Task: estimate the r2SCAN result for Y2NiZn [Amm2, orthorhombic].
Answer: lowest optical phonon frequency at Γ (imaginary shown as negative) 100.5 cm⁻¹